With DFT-PBEsol, we obtain for the (001) surface of FeB [Cmcm, #63] (film thickness 7.4 Å) a surface energy of 3.47 J/m². Calculations on the (111) surface of Ge-I (H-terminated 10.0 Å slab) with DFT-PBEsol yield an electron affinity of 4.20 eV. With DFT (r2SCAN), we obtain for the (001) surface of natroxalate (NaCO2) (film thickness 20.8 Å) a mean distance to the nearest neighbour of 1.520 Å, a distance between the film's outermost nuclei of 19.26 Å and a shortest distance between two atoms of 1.231 Å. Calculations on the (11-20) surface of In3PAsSb [P3m1, #156] (film thickness 4.4 Å) with DFT-PBEsol yield a surface energy of 0.41 J/m².